Calculated properties

Q: What does r2SCAN+rVV10 give for a (0001)-oriented surface of hexagonal Mg-Au-In compound MgAuIn (space group P-62m, no. 189)?
A: The surface energy is 0.95 J m⁻².

Q: What does r2SCAN+rVV10 give for orthorhombic ordered CdTe0.75S0.25 (space group Pmm2, no. 25)?
A: The net spin moment is 0.00 μB per atom.